Simulation summary

At the HSE06 level, the (110) facet of B2 ScZn (Pm-3m, cubic) (d_slab = 7.0 Å) (remark: doubtful: it includes the strain energy of another functional's geometry) shows an E_surf of 1.5 J/m2. According to HSE06, a neutral Al vacancy (site 2 of 2) in La5InAl4 (P4/mmm) (40-atom cell) has a near-Fermi-level density of states (DOS, window half-width ≈ 0.4 eV) of 0.428 states/eV per atom. At the PBEsol level, InGaSb2 (P3m1, trigonal) shows a calculated electronic gap between occupied and empty levels of 0.000 eV. According to r²SCAN+rVV10+SOC, Tl2TiCl2Br4 (C2/m) has a m_e* of 1.81 m_0.